chalcanthite (CuSO4·5H2O) by r2SCAN+U+rVV10 → Curie Weiss temperature -0.62 K [measured: Curie-Weiss temperature = -0.7 K (mean susceptibility, down to 1.6 K)]
La2MgRh4Si3 in P-4m2, #115 by DFT (r2SCAN) → colour CIELAB (L*) 75, colour CIELAB (a*) 0.00, colour CIELAB (b*) 0.00, colour CIELAB (C*) 1
Li3Sc3TiS8 in R-3m, #166 by r2SCAN shifted to the HSE06 gap → refractive index at 589 nm (across c) 3.25, refractive index at 589 nm (along c) 2.72
MgMnGaO4 in P4122, #91 by hybrid DFT (HSE06) → sizes of the largest moments within atomic spheres (Mn) 3.36 μB
Ba2PtF6 in Cmce, #64 by DFT (r2SCAN) → field gradient Vzz (Ba) 6.46 ×10²¹ V/m², field gradient's asymmetry (Ba) 0.35, quadrupole coupling size (Ba) 36.9 MHz, highest NQR line (Ba) 18.8 MHz
Zn13Al16 in I-43m by DFT (r2SCAN) → colour CIELAB (L*) 96, colour CIELAB (a*) 0.00, colour CIELAB (b*) 0.00, colour CIELAB (C*) 0.00
Sc2ZrGa2 in P4/mbm by DFT (r2SCAN) → volume 20.2 Å³ per atom
MgHfAu4 in C2/m, #12 by DFT (r2SCAN) → volume 18.0 Å³ per atom
Ti3IrO in Cmcm, #63 by DFT (r2SCAN) → absorption of a small sphere in water (400 to 700 nm) 13 μm²/μm³, absorption of a small sphere in water (700 to 1350 nm) 4.4 μm²/μm³
HfNbSnC in P63mc, #186 by DFT (r2SCAN) → band centre from the Fermi level (filled shells, Sn 5p) -3.68 eV, electrons per atom (filled shells, C 2p) 3.2, band centre from the Fermi level (filled shells, C 2p) -4.36 eV
Ca2FeIr3Ga4 in P-4m2, #115 by DFT (r2SCAN) → plasma frequency 3.75 eV, rms Fermi velocity 4.97 ×10⁵ m/s, resistivity times mean free path 18.6 ×10⁻¹⁶ Ω m², lowest plasma frequency 2.92 eV, highest plasma frequency 4.10 eV, resistivity times mean free path along best axis 15.5 ×10⁻¹⁶ Ω m²
RaGdCuTe3 in Cmcm by r2SCAN+rVV10 → formation energy -1.44 eV per atom